Cu₂CdSiS₄(010) with an Ag(110) overlayer; r2SCAN+rVV10 with HSE06 band edges (remark: this method failed a lab check: a barrier's change between two metals on one substrate); electron barrier height: 0.99 eV; hole barrier height: 1.36 eV
Pca21 PtGeSe(010) on P4/nmm LaCuOS(001); r2SCAN+rVV10; W_sep: 0.96 J m⁻²; d_min (film–substrate): 2.33 Å; potential step due to the interface dipole: 0.93 eV